First-principles data

| crystal | case | theory | remark | polarisation response to a 1 MV/cm field normal to the film, in the more polarisable sense [μC cm⁻²] | energy stored per unit volume at a through-thickness field of 1 MV/cm of the softer polarity [J/cm³] |
|---|---|---|---|---|---|
| perovskite-phase KNbO₃ | (001) film at 0% biaxial strain, space group R3m, pseudocubic axes a ≤ b, single domain at 0 K and fixed strain | DFT-PBEsol | the same calculation in r2SCAN+rVV10 missed its lab check; the cell is polar, so this may be a frozen ferroelectric's response; r2SCAN+rVV10 missed a lab check of how strain shifts anatase's soft mode | 5.03 | 2.76 |
| rutile-phase TiO₂ with 1 substitutional Sn on the Ti sublattice per 8-formula-unit supercell | (101) film clamped to the lattice of RuO2, space group P1, the ideal rutile cell's axes, single domain at 0 K and fixed strain | DFT-PBEsol | the same calculation in r2SCAN+rVV10 missed its lab check; functionals disagree on whether it's polar; for one orientation of the dopants; seems to include a switch that may be irreversible; the cell is polar, so this may be a frozen ferroelectric's response; r2SCAN+rVV10 missed a lab check of how strain shifts anatase's soft mode; undoped rutile TiO2 comes out much too soft | 30.34 | 6.08 |
| rutile cell of 8 TiO₂ formula units with 1 Ti replaced with Al and 1 H inserted interstitially | lowest arrangement found, (110) film clamped to the lattice of RuO2, space group P1, the ideal rutile cell's axes a ≤ b, single domain at 0 K and fixed strain | DFT-PBEsol | the same calculation in r2SCAN+rVV10 missed its lab check; seems to include a switch that may be irreversible; the cell is polar, so this may be a frozen ferroelectric's response; r2SCAN+rVV10 missed a lab check of how strain shifts anatase's soft mode; undoped rutile TiO2 comes out much too soft | 17.54 | 7.75 |
| rutile TiO2 with 2 Al for Ti and 1 O vacancy in 16 formula units | lowest arrangement found, (110) film clamped to the lattice of RuO2, space group Cm, the ideal rutile cell's axes a ≤ b, single domain at 0 K and fixed strain | r²SCAN+rVV10 with PBEsol's Born charges and ε∞ | this method missed its lab check; the rutile cell can't hold a distortion that may lower it; for one orientation of the dopants; the cell is polar, so this may be a frozen ferroelectric's response; r2SCAN+rVV10 missed a lab check of how strain shifts anatase's soft mode; undoped rutile TiO2 comes out much too soft | 5.70 | 2.88 |